Crystal & Functional & Interfacial distance [Å] \\
\hline
Ru (0001)/Ta2O5 (100) & r²SCAN+rVV10 & 1.93 \\
Tl (0001)/baddeleyite-type ZrO2 (111) & r²SCAN+rVV10 & 2.41 \\
Ir (001)/corundum-type Al2O3 (01−12) & r²SCAN+rVV10 & 2.05 \\
W (110)/RuO2 (110) & r²SCAN+rVV10 & 1.25 \\
Cu(111) on CaSnO3(001) (orthorhombic perovskite structure) & r²SCAN+rVV10 & 1.63 \\
Cd (0001)/SrSnO3 (001) & r²SCAN+rVV10 & 2.33 \\
TiAl (101)/TiO2-terminated BaTiO3 (001) & r²SCAN+rVV10 & 1.22 \\
Pt(001) on TiSi2(001) (C54 structure) & r²SCAN+rVV10 & 1.60 \\
Ag (111)/Y2SiO5 (−111) & r²SCAN+rVV10 & 2.18 \\
W (110)/PbF2 (111) & r²SCAN+rVV10 & 2.11 \\
Rh (111)/Ti-terminated Ti5Si3 (10−11) & r²SCAN+rVV10 & 1.35 \\
Fe (110)/layered boron nitride-type BN (0001) & r²SCAN+rVV10 & 2.04 \\
TiAl (101)/ZrC (001) & r²SCAN+rVV10 & 1.55 \\
Au (001)/HfGeO4 (001) & r²SCAN+rVV10 & 2.35 \\
In (101)/SrO-terminated SrTiO3 (001) & r²SCAN+rVV10 & 2.73 \\
Ag (001)/Si2N2O (110) & r²SCAN+rVV10 & 1.96 \\